Calculated properties

crystal  symmetry  functional  result
Ge1 Nb2 O6  R3  DFT-r2SCAN  O 2p orbital occupancy per atom 4.8; occupied O 2p band centre relative to the VBM -3.16 eV
Na₂PdF₆ (sodium palladium fluoride)  P321  DFT-r2SCAN  Pd 4d orbital occupancy per atom 7.5; occupied Pd 4d band centre relative to the VBM -3.23 eV; F 2p orbital occupancy per atom 5.6; occupied F 2p band centre relative to the VBM -2.46 eV